With r²SCAN, we obtain for a Zn atom (neighbours O at 1.93, 2.02 and 2.06 Å; H at 1.82 Å; nearest metal Ga at 3.10 Å; 1.82 Å from the defect) at an O vacancy holding one H (charge +1; as H on metal; the missing O was bonded to 1 In, 1 Ga and 1 Zn; nearest metals Zn at 1.9 Å, In at 2.1 Å, Ga at 2.7 Å, Zn at 3.4 Å and Zn at 3.4 Å) in a-InGaZnO$_{4}$ at a low density of 5.53 g/cm³ (remark: such values missed their lab check; a learned potential made the glass; includes a lasting rearrangement of the glass) a ⁶⁷Zn quadrupolar coupling constant C_Q of -20.4 MHz and an electric field gradient asymmetry parameter of 0.40.
Calculations on the CH$_{3}$CH$_{2}$CHC adsorbate on Ru(10-11) with r2SCAN+rVV10//rev-vdW-DF2 (remark: the same calculation in rev-vdW-DF2 missed its lab check) yield a formation energy relative to CH$_{4}$(g) and H$_{2}$(g) of 2.36 eV.
Calculations on a surface Ni atom (bonded to H and 4 Si, and to Si of the adsorbate; 0.2 Å above the adsorbate-free surface's top heavy atom; one of 2 alike) beside intact adsorbed trisilylamine on bare, unpassivated NiSi(010) (space group No. 62, Pnma setting, b shortest) (coverage 0.89 × 10¹⁴ cm⁻²) with RPBE ΔSCF on r2SCAN+rVV10 geometries (remark: its lab check passed, but had no case like this; the thin slab distorts; the surface is metastable, as it has a lower form; partly dissociated, with a bond stretched by over 18%; at best metastable, as a reacted form is lower) yield a Ni 2p3/2 core-level shift with respect to the substrate line of 0.01 eV.
With B2GP-PLYP-D3(BJ)//ωB97X-D3(BJ), we obtain for the gas-phase dissociative ionization e⁻ + SnH(NMe2)2 → SnH(NMe2) + NMe2⁺ + 2 e⁻ (remark: not checked against measurements; a ground state's spin is unsure; the ion is taken intact, though it has a lower isomer) a thermochemical threshold at 0 K of 9.78 eV.